* (0 1 0)-oriented orthorhombic TaWGe$_{2}$Si$_{2}$ surface (space group Amm2), 4.6 Å thick layer: DFT (PBEsol) DOS near E$_{F}$ (about ±0.2 eV) 0.852 states/eV per atom